Calculated properties

PBE gives monoclinic TaSi3C4 (Cm, no. 8) (biaxially strained by +0.5% in the (100) plane) a calculated bandgap energy of 0.00 eV. PBEsol predicts that trigonal ordered In0.5Ga0.5P (P3m1, no. 156) has a softest optical mode frequency at q = 0 (negative if unstable) of 59.87 cm⁻¹. PET-MAD-S 1.6 (machine-learned potential) gives trigonal ScInAl2N4 (P3m1, no. 156) (biaxially strained by -0.75% in the (11-20) plane) an E_strained − E_unstrained of 1.304 meV/atom and a direction-averaged in-plane stress σ_ip (positive for tension) of -2.229 GPa. HSE06 gives SrPbRu2O6 (Imm2) a largest local magnetic moment (spin contribution) of 1.152 Bohr magnetons. WC predicts that Ca2AuN (Fm-3m) (at 7.5 GPa) (remark: doubtful: the gap is so narrow that the bands may be inverted) has a directionally averaged hole effective mass (harmonic mean) of 0.223 m0. mBJ gives smithsonite (ZnCO3) (R-3c) (-3% biaxial strain in the (10-10) plane, other dimensions held) a calculated bandgap energy of 6.05 eV. PBE predicts that orthorhombic Sr2ZrHfO6 (Pmm2, no. 25) (with the lattice vectors of Sr2ZrTiO6) has a calculated bandgap energy of 3.82 eV. LDA gives 2H-SiC (P6_3mc, no. 186) (biaxially strained by +1% in the (0001) plane) an E_strained − E_unstrained of 3.870 meV/atom and a direction-averaged in-plane stress σ_ip (positive for tension) of 5.997 GPa. LDA predicts that hexagonal NaCuAs (P6_3/mmc, no. 194) has a formation energy of -0.18 eV atom⁻¹. optB88-vdW gives monoclinic SbPO5 (C2/c, no. 15) (strained +1.2% in shear between [010] and [100]) a calculated bandgap energy of 2.99 eV. LDA gives trigonal ordered Ga0.375Al0.625N (P3m1, no. 156) (P3m1-type order, 12% pairs of dissimilar atoms) (remark: doubtful: it includes the strain energy of another functional's geometry) an energy relative to the P3m1 ordering with 25% unlike pairs of -0.305 meV/atom. PW91 predicts that Tl2InSbS4 (P-42c) (remark: doubtful: it includes the strain energy of another functional's geometry) has an energy relative to the ordered I-42m structure of -0.048 meV/atom.